Calculated properties

We ran DFT (r2SCAN) on vacancy-assisted Ir migration in ZrN in Fm-3m, No. 225 (occupying the Zr lattice site, associated with a missing Zr atom) and found that its Bader charge of Ir (at the transition state) is -0.27 e, its magnetic moment of Ir (at the transition state) is 0 μB, its relaxation volume (at the transition state) is 5.7 Å³, its shortest Ir-N distance (at the transition state) is 2.02 Å and its shortest Ir-Zr distance (at the transition state) is 2.58 Å.
When Ir migration by the interstitial mechanism in TiC in Fm-3m is calculated with DFT (r2SCAN), the Bader charge of Ir (in the lowest state) is -0.66 e, the magnetic moment of Ir (in the lowest state) is 0 μB, the relaxation volume (in the lowest state) is 22.3 Å³, the shortest Ir-C distance (in the lowest state) is 2.03 Å and the shortest Ir-Ti distance (in the lowest state) is 2.28 Å.
We ran DFT (r2SCAN) on an extra Ir atom in porous organosilicate dielectric (SiCOH) with 2 CH3 : 3 Si (charge state +2, averaged over the lowest-energy site in each cell) (remark: the glass is a bond-switching model) and found that its Bader charge of Ir is 0.59 e and its net spin moment is 1 μB.